With HSE06 on r2SCAN geometries, we obtain for an O atom (bonded to 2 In and 1 Ga; 3.36 Å from the defect) at interstitial H (charge -1; as a hydroxyl; nearest metals Ga at 2.4 Å, Zn at 2.5 Å, Ga at 3.1 Å, Ga at 3.6 Å and Zn at 3.6 Å) in InGaZnO4 (amorphous, low density, 5.24 g/cm³) (remark: such values missed their lab check; a learned potential made the glass; it may ionize in a larger cell; metals trap two of the electrons, and in HSE06 such forms are almost never as stable as charge +1; includes a lasting rearrangement of the glass) a quadrupole coupling C_Q of ¹⁷O of 3.98 MHz.